formula, case, method, remark, quadrupole coupling C_Q of ¹⁷O [MHz]
amorphous InGaZnO4 of low density (5.53 g/cm³), "O atom (bonded to 1 In, 1 Ga and 1 Zn; 3.69 Å from the defect) at interstitial H (charge -1; as a hydroxyl; nearest metals Zn at 2.5 Å, Ga at 2.6 Å, In at 2.7 Å, Zn at 2.8 Å and Ga at 3.0 Å)", LAK on r²SCAN geometries, "such values missed their lab check; a learned potential made the glass; the structure isn't a minimum in HSE06; metals trap two of the electrons, and in HSE06 such forms are almost never as stable as charge +1; includes a lasting rearrangement of the glass", -3.44